Calculated properties

According to r2SCAN, InBiF6 (space group R-3) (remark: has imaginary modes) has a most negative phonon frequency of -16 cm^-1 and an ω_max of 559 cm^-1.
According to r2SCAN, perovskite-type YRh3B (space group Pm-3m) (remark: without LO-TO splitting) has a highest optical phonon frequency at Γ of 510 cm^-1.
At the r²SCAN + SOC level, holes in TiRuRhGa (space group F-43m) (remark: The undoped crystal's own electrons and holes change the coefficient by 10 μV/K or more up to 10²⁰ per cm³ at 300 K, up to 10²⁰ at 600 K and up to 10²⁰ at 900 K, and the second set's often at heavier doping and lower temperature too. Those values, of which some even have their sign reversed, hang on the overlap, and on giving electrons and holes the same relaxation time. HSE06 gives these bands a gap of 0.09 eV) shows a Seebeck coefficient α for a doping density of 1e+18/cm³ at 600 K of -24 uV/K, a Seebeck coefficient α for a doping density of 1e+19/cm³ at 600 K of -22 uV/K, a Seebeck coefficient α for a doping density of 1e+20/cm³ at 600 K of -1 uV/K and a Seebeck coefficient α for a doping density of 1e+21/cm³ at 600 K of 40 uV/K.
According to r²SCAN + SOC, n-type carriers in V3RhO9 (space group C2/c) (remark: The undoped crystal's own electrons and holes change the coefficient by 10 μV/K or more up to 10¹⁹ per cm³ at 900 K, and the second set's often at heavier doping and lower temperature too. Those values hang on the gap, and on giving electrons and holes the same relaxation time. r2SCAN usually makes a gap too narrow. HSE06 gives these bands a gap of 2.19 eV) has a Seebeck coefficient α for a doping density of 1e+18/cm³ at 600 K of -656 uV/K, a Seebeck coefficient α for a doping density of 1e+19/cm³ at 600 K of -460 uV/K, a Seebeck coefficient α for a doping density of 1e+20/cm³ at 600 K of -271 uV/K and a Seebeck coefficient α for a doping density of 1e+21/cm³ at 600 K of -120 uV/K.
At the HSE06 + SOC level, p-type conduction in anti-K2NiF4-type Bi2Ca4O shows a maximum power factor per unit relaxation time (PF/τ) at 300 K of 4.0 ×10¹⁰ W/(m K² s), a maximum power factor per unit relaxation time (PF/τ) at 600 K of 11 ×10¹⁰ W/(m K² s) and a maximum power factor per unit relaxation time (PF/τ) at 900 K of 19 ×10¹⁰ W/(m K² s).
According to r²SCAN + SOC, n-type carriers in SnCu4P10 (space group R3m) (remark: The undoped crystal's own electrons and holes change the coefficient by 10 μV/K or more up to 10¹⁹ per cm³ at 900 K, and the second set's often at heavier doping and lower temperature too. Those values hang on the gap, and on giving electrons and holes the same relaxation time. r2SCAN usually makes a gap too narrow. HSE06 gives these bands a gap of 1.04 eV) has a Seebeck coefficient α for a doping density of 1e+18/cm³ at 900 K of -308 uV/K, a Seebeck coefficient α for a doping density of 1e+19/cm³ at 900 K of -377 uV/K, a Seebeck coefficient α for a doping density of 1e+20/cm³ at 900 K of -224 uV/K and a Seebeck coefficient α for a doping density of 1e+21/cm³ at 900 K of -91 uV/K.
According to r2SCAN, Sc2Zr5O13 (space group R3) has a static k value of 30.0.
According to r2SCAN, AlBiO3 (space group R3m) has a formation energy per atom of -2.26 eV per atom.